{"compound": "aminated monoclinic HfO2(001), with 3.8 bridging NH2 and 3.8 bridging OH per nm²", "system": "reaction [C4H9S]* + HfCl4 → Cl* + [C4H9S]HfCl3 at a full inhibitor layer of butanethiol (bound by BuSH + NH2* → C4H9S* + NH3; 3.8 per nm²), 1.06 nm² cell", "method": "rev-vdW-DF2//r2SCAN+rVV10", "remark": "not checked against measurements; in the adsorbed product the ligand only bridges to the surface; the slab has a lower form", "final-state energy with products adsorbed, relative to reactants at infinite separation [eV]": 0.45}
{"compound": "amorphous Si3N4 with 4.3 NH2 and 4.3 NH per nm²", "system": "reaction N-H* + HfCp(NMe2)3 → N-Hf(NMe2)3* + CpH (HfCp(NMe2)3 = (cyclopentadienyl)tris(dimethylamido)hafnium), 1.16 nm² cell, gas at 10 Pa", "method": "transition-state theory on r2SCAN+rVV10", "remark": "this method missed its lab check on sticking probabilities; a lower, reacted state exists; crowded by its periodic images; its edge-sharing tetrahedra may be unusually reactive; one patch of a glass that a learned potential made; the slab has a lower form; with estimated vibrations", "log10 A (s⁻¹), reaction from the adsorbed state, 250 °C": 11.1, "log10 of the rate constant from the adsorbed state in s⁻¹ at 250 °C": -1.1}
{"compound": "clean (110) surface of tungsten", "system": "MoF6 adsorbed on a full inhibitor layer of butanal (bound by butanal → C4H7O* + ½ H2; 4.0 per nm²), less one molecule per cell,, 1.48 nm² cell", "method": "r2SCAN+rVV10", "remark": "not checked against measurements", "molecular E_ads, negative for exothermic adsorption [eV]": -3.48}
{"compound": "clean TiN (100) facet", "system": "reaction LaCp3 → C15H14La* + H* (by C-H scission, with the H going to the surface's N; LaCp3 = tris(cyclopentadienyl)lanthanum), 1.16 nm² cell", "method": "optB88-vdW//r2SCAN+rVV10", "remark": "not checked against measurements", "final-state energy with products adsorbed, relative to reactants at infinite separation [eV]": -0.49}